Relaxed structures from a DFT study of V at the coincidence interface of Mo(110) with O-terminated α-quartz SiO2(0001)

They can include metastable forms and reference structures, such as a clean host or a free molecule. Learned potentials proposed many of the starting structures, and made any amorphous part.

A periodic cell (Mo100O72Si30V, net moment 0.3 μB), relaxed in r2SCAN with the first 35 atoms held:
203
Lattice="-5.4572 7.7176 0 -11.8239 -5.1451 0 0.0711 -0.8247 23.7967" pbc="T T T"
Mo -11.497 -1.322 0.016
Mo -6.066 6.372 0.036
Mo -10.755 -3.882 0.142
Mo -14.227 -1.244 0.085
Mo -3.311 -1.147 0.101
Mo -9.755 1.146 0.109
Mo -10.728 4.047 0.104
Mo -8.928 -1.288 0.152
Mo -15.163 1.236 0.177
Mo -4.249 1.394 0.173
Mo -5.194 3.97 0.153
Si -12.531 -2.792 21.05
Si -7.523 -2.19 21.165
Si -2.848 -1.933 21.163
Si -14.877 1.474 21.179
Si -10.098 1.715 21.177
Si -5.642 1.717 21.191
O -11.284 -2.181 21.86
O -13.486 1.748 22.001
O -7.02 1.66 22.048
O -8.462 -3.113 22.134
O -4.182 -2.129 22.053
O -1.855 1.932 22.136
O -6.837 -1.115 22.19
O -10.925 0.724 22.181
O -9.459 2.805 22.216
O -1.784 -1.354 22.317
O -4.506 1.902 22.337
O -16.039 1.476 22.351
Mo -13.236 3.101 23.634
Mo -7.103 0.399 23.694
Mo -1.542 0.508 23.728
Mo -12.432 0.595 23.664
Mo -7.851 2.904 23.659
Mo -5.852 -2.061 23.792
Mo -11.585 2.619 2.144
Mo -11.581 -5.105 2.209
Mo -9.723 -2.566 2.227
Mo -13.321 0.014 2.231
Mo -10.666 0.044 2.245
Mo -7.89 -0.004 2.25
Mo -5.203 0.037 2.209
Mo -14.247 2.586 2.201
Mo -8.795 2.591 2.157
Mo -6.12 2.616 2.205
Mo -3.339 2.594 2.226
Mo -9.714 5.157 2.215
Mo -7.018 5.182 2.21
Mo -12.468 -2.543 2.257
Mo -7.02 -2.511 2.252
Mo -2.427 0.029 2.284
Mo -4.252 5.175 2.264
Mo -9.741 1.32 4.442
Mo -7.008 1.311 4.45
Mo -10.623 3.878 4.438
Mo -7.913 3.881 4.45
Mo -10.628 -3.839 4.476
Mo -14.268 -1.253 4.481
Mo -11.541 -1.279 4.482
Mo -6.079 -1.273 4.452
Mo -3.367 -1.255 4.462
Mo -8.834 -1.246 4.467
Mo -15.182 1.317 4.461
Mo -12.447 1.317 4.465
Mo -4.273 1.313 4.474
Mo -1.542 1.315 4.466
Mo -13.353 3.883 4.454
Mo -5.183 3.874 4.467
Mo -6.085 6.445 4.476
Mo -11.546 -5.1 6.684
Mo -9.724 -2.553 6.702
Mo -7.001 -2.553 6.675
Mo -12.452 -2.542 6.7
Mo -13.359 0.008 6.683
Mo -10.643 0.026 6.702
Mo -7.908 0.018 6.673
Mo -5.181 0.034 6.68
Mo -2.437 0.026 6.696
Mo -14.277 2.593 6.693
Mo -11.551 2.596 6.691
Mo -8.818 2.603 6.682
Mo -6.089 2.608 6.687
Mo -3.355 2.597 6.696
Mo -9.727 5.161 6.685
Mo -6.998 5.176 6.682
Mo -4.26 5.168 6.693
Mo -10.617 -3.813 8.93
Mo -14.298 -1.269 8.942
Mo -6.073 -1.287 8.904
Mo -3.368 -1.259 8.91
Mo -8.862 -1.235 8.919
Mo -15.185 1.31 8.899
Mo -12.456 1.308 8.886
Mo -9.716 1.309 8.924
Mo -7.014 1.335 8.9
Mo -4.219 1.281 8.9
Mo -10.62 3.87 8.947
Mo -7.922 3.897 8.947
Mo -5.171 3.9 8.933
Mo -6.075 6.457 8.878
Mo -11.566 -1.263 9.019
Mo -1.517 1.322 9.004
Mo -13.369 3.875 8.954
Mo -5.207 0.033 10.948
Mo -6.995 5.316 10.927
Mo -11.479 -5.134 11.021
Mo -7.875 0.001 10.966
Mo -13.43 0.07 11.043
Mo -5.964 2.447 11.043
Mo -11.533 2.456 10.954
Mo -7.116 -2.398 11.099
Mo -14.248 2.571 11.14
V -4.297 5.216 11.138
Mo -9.567 -2.487 11.235
Mo -10.823 -0.021 11.213
Mo -2.263 0.075 11.162
Mo -3.512 2.55 11.184
Mo -8.789 2.769 11.262
Mo -9.751 4.979 11.256
O -10.21 -4.125 12.516
O -14.737 -0.926 12.472
O -4.104 -0.833 12.502
O -8.935 0.815 12.564
O -5.71 4.975 12.566
O -12.725 2.714 12.696
O -7.184 2.842 12.725
O -5.886 -2.816 12.782
O -0.641 0.06 12.839
O -2.954 1.385 12.81
O -10.167 -1.372 12.879
O -12.45 -0.03 12.853
Si -6.436 3.979 13.623
Si -13.609 -0.77 13.707
Si -9.305 -0.276 13.733
Si -3.692 0.228 13.683
Si -11.946 3.706 13.72
Si -11.181 -4.722 13.755
O -13.086 -2.164 14.289
O -15.77 1.759 14.303
O -8.005 -0.903 14.466
O -4.967 0.709 14.544
O -10.756 2.954 14.527
O -5.295 3.285 14.523
O -7.478 4.727 14.586
O -2.67 -0.456 14.717
O -7.559 -3.456 14.802
O -10.204 0.408 14.878
O -14.193 -0.057 15.024
O -11.508 -3.917 15.114
Si -5.397 1.97 15.452
Si -8.048 5.883 15.543
Si -7.791 -2.063 15.583
Si -15.216 1.03 15.625
Si -10.53 1.791 15.634
Si -12.509 -2.769 15.662
O -4.043 -2.31 16.037
O -6.893 1.736 15.981
O -4.637 5.511 16.409
O -9.096 -2.18 16.498
O -6.532 -1.75 16.524
O -11.86 1.57 16.49
O -11.664 -1.74 16.579
O -1.875 1.831 16.608
O -9.339 2.176 16.65
O -14.417 1.962 16.68
O -4.456 2.22 16.715
O -7.129 6.168 16.827
Si -5.102 -1.993 17.208
Si -7.873 1.898 17.25
Si -10.334 -1.904 17.484
Si -13.047 1.826 17.534
Si -5.682 6.056 17.517
Si -3.096 2.323 17.552
O -4.699 -0.627 17.959
O -11.55 -5.387 18.053
O -14.744 -1.312 18.084
O -7.79 0.544 18.137
O -7.462 3.151 18.181
O -10.546 4.495 18.258
O -10.114 -0.556 18.354
O -12.792 3.2 18.354
O -10.435 -3.124 18.517
O -13.095 0.608 18.589
O -3.245 1.375 18.842
O -5.794 5.08 18.783
Si -10.952 -4.461 19.221
Si -8.786 -0.169 19.202
Si -11.526 3.671 19.25
Si -13.919 -0.593 19.276
Si -4.086 0.073 19.269
Si -6.691 3.895 19.385
O -8.213 -1.513 19.872
O -10.866 2.367 19.917
O -12.976 -1.693 19.955
O -3.007 -0.875 19.98
O -15.189 2.578 20.041
O -5.656 2.941 20.152
O -12.138 -4.148 20.263
O -5.292 0.411 20.297
O -14.867 0.034 20.432
O -8.987 0.833 20.429
O -6.401 -3.119 20.506
O -7.753 4.432 20.479

A periodic cell (Mo100O72Si30V, net moment 0.7 μB), relaxed in r2SCAN with the first 35 atoms held:
203
Lattice="-5.4572 7.7176 0 -11.8239 -5.1451 0 0.0711 -0.8247 23.7967" pbc="T T T"
Mo -11.497 -1.322 0.016
Mo -6.066 6.372 0.036
Mo -10.755 -3.882 0.142
Mo -14.227 -1.244 0.085
Mo -3.311 -1.147 0.101
Mo -9.755 1.146 0.109
Mo -10.728 4.047 0.104
Mo -8.928 -1.288 0.152
Mo -15.163 1.236 0.177
Mo -4.249 1.394 0.173
Mo -5.194 3.97 0.153
Si -12.531 -2.792 21.05
Si -7.523 -2.19 21.165
Si -2.848 -1.933 21.163
Si -14.877 1.474 21.179
Si -10.098 1.715 21.177
Si -5.642 1.717 21.191
O -11.284 -2.181 21.86
O -13.486 1.748 22.001
O -7.02 1.66 22.048
O -8.462 -3.113 22.134
O -4.182 -2.129 22.053
O -1.855 1.932 22.136
O -6.837 -1.115 22.19
O -10.925 0.724 22.181
O -9.459 2.805 22.216
O -1.784 -1.354 22.317
O -4.506 1.902 22.337
O -16.039 1.476 22.351
Mo -13.236 3.101 23.634
Mo -7.103 0.399 23.694
Mo -1.542 0.508 23.728
Mo -12.432 0.595 23.664
Mo -7.851 2.904 23.659
Mo -5.852 -2.061 23.792
Mo -11.586 2.618 2.142
Mo -11.58 -5.106 2.21
Mo -9.724 -2.568 2.228
Mo -13.321 0.013 2.231
Mo -10.665 0.044 2.245
Mo -7.89 -0.008 2.249
Mo -5.202 0.036 2.21
Mo -14.247 2.585 2.2
Mo -8.793 2.591 2.158
Mo -6.119 2.615 2.206
Mo -3.338 2.592 2.227
Mo -9.713 5.156 2.215
Mo -7.017 5.181 2.212
Mo -12.467 -2.543 2.256
Mo -7.018 -2.513 2.253
Mo -2.426 0.027 2.284
Mo -4.251 5.174 2.264
Mo -9.741 1.318 4.439
Mo -10.619 3.876 4.441
Mo -10.627 -3.838 4.471
Mo -14.267 -1.256 4.482
Mo -11.542 -1.282 4.481
Mo -6.079 -1.276 4.451
Mo -3.364 -1.258 4.464
Mo -8.832 -1.245 4.466
Mo -15.183 1.315 4.463
Mo -12.445 1.315 4.463
Mo -7.005 1.312 4.454
Mo -4.27 1.309 4.473
Mo -1.54 1.309 4.47
Mo -13.353 3.88 4.455
Mo -7.912 3.879 4.45
Mo -5.181 3.872 4.465
Mo -6.083 6.442 4.479
Mo -11.547 -5.111 6.697
Mo -9.725 -2.557 6.7
Mo -6.998 -2.553 6.672
Mo -12.448 -2.548 6.699
Mo -13.36 0.007 6.685
Mo -10.64 0.026 6.702
Mo -7.908 0.016 6.669
Mo -5.173 0.027 6.683
Mo -2.437 0.023 6.696
Mo -14.277 2.596 6.687
Mo -11.549 2.594 6.69
Mo -8.814 2.605 6.69
Mo -6.086 2.598 6.678
Mo -3.353 2.593 6.697
Mo -9.727 5.16 6.685
Mo -6.994 5.17 6.688
Mo -4.259 5.162 6.695
Mo -10.619 -3.814 8.928
Mo -14.279 -1.282 8.937
Mo -6.075 -1.287 8.9
Mo -3.344 -1.277 8.937
Mo -8.856 -1.242 8.914
Mo -15.179 1.308 8.901
Mo -12.456 1.307 8.884
Mo -9.715 1.305 8.922
Mo -7.012 1.327 8.897
Mo -4.218 1.271 8.898
Mo -10.621 3.872 8.944
Mo -7.913 3.89 8.949
Mo -5.172 3.894 8.936
Mo -6.087 6.453 8.884
Mo -11.569 -1.265 9.019
Mo -1.522 1.319 9.008
Mo -13.367 3.87 8.951
Mo -5.206 0.034 10.948
Mo -11.536 2.459 10.95
V -6.995 5.298 10.932
Mo -11.493 -5.128 11.01
Mo -7.879 -0.006 10.964
Mo -5.972 2.435 11.041
Mo -7.106 -2.398 11.096
Mo -13.424 0.073 11.052
Mo -14.237 2.586 11.141
Mo -4.292 5.199 11.097
Mo -9.567 -2.488 11.229
Mo -10.801 -0.018 11.202
Mo -2.269 0.064 11.161
Mo -3.515 2.533 11.198
Mo -8.791 2.769 11.242
Mo -9.736 4.993 11.237
O -10.21 -4.13 12.512
O -14.709 -0.961 12.501
O -4.093 -0.84 12.498
O -8.944 0.805 12.561
O -5.883 5.055 12.56
O -12.72 2.715 12.698
O -7.219 2.84 12.703
O -5.877 -2.817 12.775
O -0.646 0.077 12.826
O -2.954 1.379 12.819
O -10.167 -1.382 12.877
O -12.438 -0.015 12.858
Si -6.502 3.988 13.611
Si -11.183 -4.731 13.749
Si -13.58 -0.772 13.722
Si -9.311 -0.284 13.733
Si -3.69 0.218 13.685
Si -11.934 3.708 13.717
O -13.05 -2.164 14.293
O -15.775 1.741 14.288
O -8.009 -0.907 14.467
O -4.963 0.715 14.54
O -10.745 2.949 14.521
O -5.323 3.296 14.47
O -7.538 4.674 14.624
O -2.671 -0.479 14.713
O -7.543 -3.456 14.804
O -10.208 0.401 14.879
O -14.185 -0.063 15.033
O -11.506 -3.941 15.119
Si -5.399 1.993 15.424
Si -7.796 -2.067 15.584
Si -15.217 1.025 15.619
Si -10.527 1.789 15.631
Si -8.07 5.867 15.555
Si -12.5 -2.786 15.668
O -4.073 -2.299 16.045
O -6.886 1.748 15.974
O -4.643 5.514 16.404
O -9.108 -2.199 16.486
O -6.556 -1.744 16.546
O -11.859 1.577 16.486
O -11.667 -1.755 16.593
O -1.879 1.821 16.601
O -9.335 2.174 16.645
O -14.42 1.961 16.673
O -4.448 2.263 16.677
O -7.139 6.155 16.831
Si -5.124 -1.989 17.221
Si -7.866 1.903 17.244
Si -10.33 -1.912 17.488
Si -13.049 1.827 17.529
Si -3.1 2.329 17.536
Si -5.687 6.056 17.513
O -11.559 -5.384 18.049
O -4.714 -0.624 17.968
O -14.738 -1.311 18.079
O -7.783 0.553 18.136
O -7.46 3.158 18.174
O -10.102 -0.559 18.347
O -10.555 4.496 18.265
O -12.799 3.198 18.355
O -10.427 -3.126 18.528
O -13.093 0.607 18.583
O -3.265 1.38 18.823
O -5.789 5.082 18.784
Si -10.956 -4.464 19.221
Si -8.777 -0.165 19.199
Si -13.917 -0.593 19.273
Si -4.09 0.075 19.271
Si -11.534 3.666 19.253
Si -6.69 3.897 19.383
O -8.202 -1.509 19.869
O -10.869 2.362 19.917
O -12.975 -1.694 19.953
O -3.007 -0.869 19.983
O -15.194 2.573 20.039
O -5.658 2.94 20.151
O -12.142 -4.149 20.263
O -5.293 0.41 20.303
O -14.862 0.033 20.432
O -8.987 0.834 20.427
O -6.405 -3.128 20.513
O -7.753 4.435 20.474

A periodic cell (Mo100O72Si30V), relaxed in r2SCAN with the first 35 atoms held:
203
Lattice="-5.4572 7.7176 0 -11.8239 -5.1451 0 0.0711 -0.8247 23.7967" pbc="T T T"
Mo -11.497 -1.322 0.016
Mo -6.066 6.372 0.036
Mo -10.755 -3.882 0.142
Mo -14.227 -1.244 0.085
Mo -3.311 -1.147 0.101
Mo -9.755 1.146 0.109
Mo -10.728 4.047 0.104
Mo -8.928 -1.288 0.152
Mo -15.163 1.236 0.177
Mo -4.249 1.394 0.173
Mo -5.194 3.97 0.153
Si -12.531 -2.792 21.05
Si -7.523 -2.19 21.165
Si -2.848 -1.933 21.163
Si -14.877 1.474 21.179
Si -10.098 1.715 21.177
Si -5.642 1.717 21.191
O -11.284 -2.181 21.86
O -13.486 1.748 22.001
O -7.02 1.66 22.048
O -8.462 -3.113 22.134
O -4.182 -2.129 22.053
O -1.855 1.932 22.136
O -6.837 -1.115 22.19
O -10.925 0.724 22.181
O -9.459 2.805 22.216
O -1.784 -1.354 22.317
O -4.506 1.902 22.337
O -16.039 1.476 22.351
Mo -13.236 3.101 23.634
Mo -7.103 0.399 23.694
Mo -1.542 0.508 23.728
Mo -12.432 0.595 23.664
Mo -7.851 2.904 23.659
Mo -5.852 -2.061 23.792
Mo -11.587 2.619 2.144
Mo -11.582 -5.105 2.21
Mo -9.725 -2.567 2.227
Mo -13.322 0.014 2.231
Mo -10.667 0.044 2.245
Mo -7.891 -0.005 2.25
Mo -5.204 0.037 2.209
Mo -14.25 2.586 2.202
Mo -8.796 2.591 2.156
Mo -6.121 2.616 2.206
Mo -3.339 2.594 2.227
Mo -9.715 5.157 2.215
Mo -7.019 5.182 2.211
Mo -12.469 -2.543 2.258
Mo -7.021 -2.512 2.252
Mo -2.428 0.028 2.283
Mo -4.253 5.175 2.265
Mo -9.743 1.32 4.442
Mo -7.009 1.312 4.45
Mo -10.625 3.876 4.437
Mo -7.916 3.881 4.449
Mo -10.633 -3.838 4.478
Mo -14.27 -1.255 4.485
Mo -11.543 -1.278 4.483
Mo -6.082 -1.275 4.451
Mo -3.368 -1.256 4.464
Mo -8.837 -1.245 4.468
Mo -15.185 1.317 4.462
Mo -12.45 1.315 4.464
Mo -4.274 1.311 4.473
Mo -1.544 1.314 4.468
Mo -13.356 3.882 4.456
Mo -5.185 3.874 4.465
Mo -6.087 6.444 4.477
Mo -11.549 -5.104 6.689
Mo -9.73 -2.555 6.704
Mo -7.003 -2.553 6.674
Mo -12.457 -2.548 6.711
Mo -13.364 0.008 6.688
Mo -10.647 0.023 6.704
Mo -7.912 0.015 6.671
Mo -5.185 0.032 6.675
Mo -2.439 0.027 6.695
Mo -14.28 2.597 6.69
Mo -11.554 2.595 6.691
Mo -8.821 2.601 6.681
Mo -6.096 2.604 6.681
Mo -3.361 2.598 6.696
Mo -9.729 5.163 6.686
Mo -6.998 5.173 6.684
Mo -4.266 5.168 6.7
Mo -10.628 -3.814 8.934
Mo -14.288 -1.28 8.945
Mo -6.081 -1.29 8.904
Mo -3.367 -1.265 8.91
Mo -8.861 -1.239 8.918
Mo -15.186 1.314 8.901
Mo -12.462 1.308 8.886
Mo -9.717 1.306 8.921
Mo -7.014 1.331 8.9
Mo -4.224 1.276 8.895
Mo -10.629 3.868 8.939
Mo -7.929 3.895 8.948
Mo -5.175 3.901 8.939
Mo -6.101 6.468 8.89
Mo -11.568 -1.265 9.026
Mo -1.534 1.317 9.003
Mo -13.377 3.872 8.956
Mo -5.185 0.027 10.938
Mo -11.531 2.465 10.945
Mo -7.012 5.309 10.936
Mo -11.518 -5.129 11.023
Mo -7.881 0 10.964
Mo -5.976 2.439 11.039
Mo -7.109 -2.395 11.104
Mo -13.426 0.079 11.053
Mo -14.26 2.585 11.14
Mo -4.29 5.2 11.125
Mo -9.574 -2.477 11.23
Mo -10.805 -0.017 11.211
V -2.322 0.062 11.167
Mo -3.512 2.518 11.19
Mo -9.761 4.985 11.249
Mo -8.804 2.76 11.253
O -3.986 -0.842 12.436
O -10.205 -4.114 12.507
O -14.702 -0.97 12.499
O -8.933 0.814 12.569
O -12.714 2.757 12.679
O -7.196 2.854 12.711
O -5.801 5.06 12.663
O -5.866 -2.776 12.801
O -0.639 0.099 12.823
O -2.898 1.358 12.767
O -10.169 -1.372 12.882
O -12.439 -0.006 12.863
Si -11.174 -4.716 13.746
Si -13.579 -0.77 13.724
Si -9.308 -0.277 13.737
Si -3.619 0.203 13.653
Si -11.925 3.728 13.719
Si -6.462 3.966 13.652
O -13.056 -2.162 14.303
O -15.754 1.764 14.285
O -8.009 -0.905 14.47
O -4.9 0.676 14.515
O -10.741 2.955 14.515
O -5.288 3.244 14.488
O -2.616 -0.515 14.683
O -7.502 4.628 14.683
O -7.537 -3.452 14.811
O -10.209 0.406 14.88
O -14.185 -0.057 15.031
O -11.49 -3.926 15.119
Si -5.362 1.932 15.423
Si -7.791 -2.061 15.589
Si -15.212 1.037 15.615
Si -10.512 1.799 15.629
Si -8.047 5.854 15.563
Si -12.488 -2.779 15.673
O -4.064 -2.284 16.039
O -6.85 1.681 15.972
O -4.644 5.528 16.392
O -9.099 -2.192 16.497
O -6.546 -1.735 16.544
O -11.835 1.596 16.502
O -11.658 -1.742 16.591
O -1.853 1.814 16.616
O -9.299 2.178 16.62
O -14.407 1.964 16.671
O -4.423 2.209 16.683
O -7.139 6.169 16.85
Si -5.114 -1.983 17.218
Si -7.838 1.889 17.231
Si -10.326 -1.903 17.492
Si -13.04 1.831 17.532
Si -3.081 2.317 17.545
Si -5.679 6.062 17.516
O -4.703 -0.622 17.971
O -11.543 -5.381 18.051
O -14.735 -1.315 18.074
O -7.777 0.551 18.143
O -7.425 3.151 18.152
O -10.551 4.495 18.257
O -10.101 -0.55 18.351
O -12.799 3.201 18.363
O -10.429 -3.117 18.532
O -13.09 0.605 18.579
O -3.249 1.381 18.841
O -5.774 5.083 18.783
Si -10.95 -4.458 19.224
Si -8.775 -0.163 19.202
Si -13.916 -0.593 19.269
Si -4.085 0.078 19.275
Si -11.529 3.671 19.252
Si -6.682 3.898 19.375
O -8.206 -1.51 19.871
O -10.865 2.366 19.916
O -12.976 -1.693 19.954
O -3.004 -0.864 19.989
O -15.189 2.581 20.045
O -5.657 2.943 20.155
O -12.14 -4.149 20.263
O -5.293 0.411 20.301
O -14.863 0.037 20.425
O -8.984 0.835 20.431
O -6.4 -3.121 20.51
O -7.756 4.439 20.458

A periodic cell (Mo100O72Si30V), relaxed in r2SCAN with the first 35 atoms held:
203
Lattice="-5.4572 7.7176 0 -11.8239 -5.1451 0 0.0711 -0.8247 23.7967" pbc="T T T"
Mo -11.497 -1.322 0.016
Mo -6.066 6.372 0.036
Mo -10.755 -3.882 0.142
Mo -14.227 -1.244 0.085
Mo -3.311 -1.147 0.101
Mo -9.755 1.146 0.109
Mo -10.728 4.047 0.104
Mo -8.928 -1.288 0.152
Mo -15.163 1.236 0.177
Mo -4.249 1.394 0.173
Mo -5.194 3.97 0.153
Si -12.531 -2.792 21.05
Si -7.523 -2.19 21.165
Si -2.848 -1.933 21.163
Si -14.877 1.474 21.179
Si -10.098 1.715 21.177
Si -5.642 1.717 21.191
O -11.284 -2.181 21.86
O -13.486 1.748 22.001
O -7.02 1.66 22.048
O -8.462 -3.113 22.134
O -4.182 -2.129 22.053
O -1.855 1.932 22.136
O -6.837 -1.115 22.19
O -10.925 0.724 22.181
O -9.459 2.805 22.216
O -1.784 -1.354 22.317
O -4.506 1.902 22.337
O -16.039 1.476 22.351
Mo -13.236 3.101 23.634
Mo -7.103 0.399 23.694
Mo -1.542 0.508 23.728
Mo -12.432 0.595 23.664
Mo -7.851 2.904 23.659
Mo -5.852 -2.061 23.792
Mo -11.586 2.619 2.145
Mo -11.58 -5.103 2.211
Mo -9.723 -2.566 2.227
Mo -13.322 0.014 2.231
Mo -10.666 0.046 2.244
Mo -5.202 0.038 2.209
Mo -14.249 2.587 2.2
Mo -8.794 2.594 2.155
Mo -6.119 2.617 2.205
Mo -3.338 2.595 2.227
Mo -9.714 5.158 2.215
Mo -7.017 5.184 2.21
Mo -12.467 -2.541 2.257
Mo -7.019 -2.511 2.251
Mo -7.89 -0.005 2.25
Mo -2.426 0.03 2.283
Mo -4.252 5.175 2.264
Mo -9.743 1.319 4.444
Mo -10.622 3.878 4.437
Mo -7.914 3.881 4.449
Mo -10.629 -3.836 4.476
Mo -14.266 -1.253 4.482
Mo -11.542 -1.277 4.481
Mo -6.079 -1.273 4.451
Mo -3.365 -1.254 4.463
Mo -8.833 -1.244 4.464
Mo -15.182 1.319 4.462
Mo -12.449 1.32 4.46
Mo -7.006 1.314 4.45
Mo -4.269 1.312 4.473
Mo -1.541 1.317 4.469
Mo -13.355 3.884 4.456
Mo -5.182 3.876 4.465
Mo -6.085 6.446 4.478
Mo -11.542 -5.095 6.687
Mo -7.001 -2.552 6.671
Mo -12.442 -2.532 6.714
Mo -9.73 -2.543 6.707
Mo -13.353 0.01 6.687
Mo -10.642 0.029 6.694
Mo -7.908 0.017 6.669
Mo -5.178 0.034 6.678
Mo -2.433 0.03 6.698
Mo -14.277 2.599 6.688
Mo -11.55 2.597 6.688
Mo -8.817 2.606 6.679
Mo -6.089 2.605 6.679
Mo -3.352 2.601 6.697
Mo -9.728 5.164 6.685
Mo -6.993 5.176 6.685
Mo -4.26 5.169 6.694
Mo -10.62 -3.805 8.929
Mo -14.275 -1.278 8.932
Mo -6.082 -1.29 8.898
Mo -3.366 -1.262 8.911
Mo -8.876 -1.237 8.909
Mo -15.179 1.317 8.899
Mo -12.451 1.293 8.878
Mo -9.723 1.299 8.912
Mo -7.014 1.334 8.892
Mo -4.22 1.279 8.897
Mo -13.369 3.869 8.949
Mo -10.625 3.866 8.942
Mo -7.925 3.896 8.943
Mo -5.167 3.902 8.934
Mo -6.081 6.464 8.875
V -11.563 -1.247 9.004
Mo -1.508 1.337 9.002
Mo -5.208 0.027 10.941
Mo -7.004 5.321 10.94
Mo -11.487 -5.118 11.025
Mo -7.888 0 10.956
Mo -13.404 0.053 11.029
Mo -11.531 2.446 10.95
Mo -5.97 2.439 11.041
Mo -7.121 -2.399 11.089
Mo -14.235 2.583 11.139
Mo -4.289 5.195 11.121
Mo -9.576 -2.494 11.219
Mo -10.81 -0.022 11.174
Mo -2.264 0.07 11.163
Mo -3.531 2.535 11.205
Mo -8.792 2.771 11.254
Mo -9.771 4.97 11.258
O -10.195 -4.122 12.513
O -14.704 -0.967 12.493
O -4.118 -0.844 12.495
O -8.928 0.815 12.56
O -12.72 2.706 12.696
O -7.188 2.858 12.708
O -5.8 5.073 12.672
O -5.896 -2.813 12.781
O -12.435 -0.024 12.848
O -0.635 0.12 12.835
O -2.966 1.367 12.82
O -10.167 -1.375 12.858
Si -13.577 -0.77 13.715
Si -9.313 -0.28 13.721
Si -3.684 0.193 13.688
Si -11.947 3.704 13.72
Si -6.459 3.971 13.654
Si -11.168 -4.71 13.759
O -13.053 -2.162 14.295
O -15.757 1.766 14.295
O -8.017 -0.911 14.459
O -10.753 2.955 14.524
O -5.288 3.243 14.491
O -4.933 0.668 14.589
O -2.639 -0.528 14.674
O -7.505 4.62 14.685
O -7.558 -3.461 14.804
O -10.212 0.403 14.867
O -14.185 -0.057 15.023
O -11.494 -3.922 15.13
Si -5.387 1.951 15.454
Si -7.802 -2.065 15.581
Si -15.214 1.03 15.618
Si -10.528 1.788 15.627
Si -8.055 5.847 15.562
Si -12.503 -2.778 15.672
O -4.069 -2.294 16.044
O -6.885 1.718 15.979
O -4.648 5.519 16.392
O -9.113 -2.187 16.488
O -6.555 -1.746 16.536
O -11.857 1.572 16.487
O -11.677 -1.748 16.604
O -1.888 1.821 16.595
O -9.333 2.169 16.64
O -14.417 1.954 16.683
O -4.464 2.239 16.723
O -7.142 6.171 16.842
Si -5.123 -1.982 17.216
Si -7.867 1.896 17.244
Si -10.335 -1.907 17.491
Si -13.044 1.824 17.533
Si -5.685 6.057 17.513
Si -3.098 2.324 17.55
O -4.715 -0.617 17.965
O -11.55 -5.387 18.052
O -14.734 -1.311 18.08
O -7.787 0.55 18.142
O -7.46 3.154 18.171
O -10.555 4.504 18.264
O -10.108 -0.557 18.355
O -12.793 3.198 18.354
O -10.427 -3.125 18.527
O -13.087 0.608 18.59
O -3.246 1.376 18.841
O -5.784 5.075 18.777
Si -10.952 -4.463 19.222
Si -8.781 -0.167 19.203
Si -13.915 -0.592 19.275
Si -4.088 0.075 19.271
Si -11.529 3.67 19.252
Si -6.689 3.895 19.379
O -8.205 -1.513 19.869
O -10.861 2.366 19.914
O -12.974 -1.693 19.955
O -3.009 -0.875 19.98
O -15.19 2.577 20.042
O -5.659 2.938 20.149
O -12.14 -4.149 20.263
O -5.291 0.41 20.303
O -14.864 0.034 20.431
O -8.987 0.829 20.435
O -6.404 -3.128 20.514
O -7.75 4.435 20.473
